NaTlO2 in R-3m / HSE06 / computed energy band gap 1.84 eV
Mg3CdS4 in P-43m / r2SCAN / magnetic moment 0.00 μB per atom
β-HfNBr in R-3m / r²SCAN+D4 / minimum splitting between the top two valence bands near the VBM 0.66 eV / hole effective mass in the lightest direction 0.63 m_0 / effective hole mass m_h* along the direction of largest mass 2.05 m_0 / splitting between the top two valence bands at the VBM 0.79 eV / avg. intralayer hole eff. mass 2.05 m_0
Cs2GeF6 in Fm-3m / r2SCAN / magnetic moment 0.00 μB per atom
Cs2InAlF6 in Fm-3m / HSE06 / computed energy band gap 5.50 eV
Cr3RhN in Pm-3m / r2SCAN / formation energy from the elements -0.34 eV/atom
Au2HfAl in Fm-3m / r2SCAN / formation energy from the elements -0.52 eV/atom
Li2MgSiS4 in Pmn2_1 / r2SCAN / G-modulus 19 GPa / modulus of elasticity 51 GPa
ZrAs in Fm-3m / PBEsol, quasi-harmonic to first order / linear thermal expansivity α averaged from 300 K to 1000 K using the PBEsol functional 10.8 10⁻⁶/K / α_L (directional mean, 300 K, PBEsol) 10.3 10⁻⁶/K / Grüneisen γ (PBEsol, 300 K) 1.95 / PBEsol temperature derivative of pressure at constant volume at room temperature 3.92 MPa/K
KInO2 in R-3m / HSE06 / formation energy from the elements -1.59 eV/atom
RbLaSe2 in R-3m / G₀W₀@r²SCAN (with r²SCAN's spin-orbit coupling added) / computed lowest direct energy gap at the G0W0 level including spin–orbit interaction 3.92 eV / computed ΔE_g (direct minus fundamental, SOC-corrected G0W0) 0.41 eV
CeHg2Cd in Fm-3m / r2SCAN / formation energy from the elements -0.45 eV/atom
NiHg in Pm-3m / r2SCAN / electron–phonon coupling constant times mean square phonon energy 35.5 meV² / Allen-Dynes logarithmic average frequency ω_ln calculated with the r2SCAN functional 8.1 meV
KMgAs in P4/nmm / r2SCAN / magnetic moment 0.00 μB per atom
SrPtAl3 in I4mm / linear response in r²SCAN / EPC constant λ calculated with r2SCAN 0.37
NaTaN2 in R-3m / r²SCAN+rVV10 / magnetic moment 0.00 μB per atom
LaCuCdP2 in P3m1, gap: HSE06, wavelength: 589, thickness: 500 / r²SCAN with independent particles and HSE06's gap, where absorption reaches 1 per μm (remark: by direct transitions alone, 0.99 eV above the indirect gap) / photon energy at α = 1 × 10⁴ cm⁻¹ 1.66 eV
RbScO2 in P63/mmc / r2SCAN / computed energy band gap 4.01 eV
NaLiCdSe2 in P3m1 / r2SCAN / electronic part of the relative permittivity (ε_el) 5.08 / lowest zone-center optical phonon frequency 64 1/cm / frequency of the highest optical mode at the Γ point (LO–TO splitting included) 358 1/cm
NaSbF6 in Fm-3m / r²SCAN, of the electrons alone, at long wavelengths / n 1.308 / double refraction 0.000
Hf2TlC MAX phase / PBEsol / ratio of the largest to the smallest principal resistivity 5.90 / ρ_ph(300 K) along the most conductive axis 8.31 μΩ-cm / line resistivity at 8 nm linewidth and 300 K (square cross-section) 18.9 μΩ-cm / Drude relaxation time at room temperature 25.6 fs / Drude plasma frequency ω_p from PBEsol 4.08 eV / ρ_ph(77 K) from Ziman's resistivity formula 1.87 μΩ-cm
Tl2CdGeTe4 in I-42m / r2SCAN / electronic part of the relative permittivity (ε_el) 11.97
Ba2TaN3 in C2/c / r²SCAN+rVV10 / formation energy from the elements -1.37 eV/atom
fluorite-type NbH2 in Fm-3m / PBEsol / ω_ln 22.8 meV / London penetration depth λ_L in the clean limit 39 nm / clean-limit coherence length 1438 nm / electron–phonon coupling constant times mean square phonon energy 1023 meV²